- TlIn5S8 (Cm): an optimally tuned hybrid (PBE-based, with a spin-orbit correction) computed excess of the least direct gap over the band gap, by the optimally tuned hybrid 0.07 eV
- Zn3MoN4 (Pmn21): an optimally tuned hybrid (PBE-based, with a spin-orbit correction) computed excess of the least direct gap over the band gap, by the optimally tuned hybrid 0.27 eV
- MgBeTe2 (I-42d): an optimally tuned hybrid (PBE-based, with a spin-orbit correction) computed excess of the least direct gap over the band gap, by the optimally tuned hybrid 0.00 eV
- CsSrI3 (Cmcm): an optimally tuned hybrid (PBE-based, with a spin-orbit correction) computed excess of the least direct gap over the band gap, by the optimally tuned hybrid 0.21 eV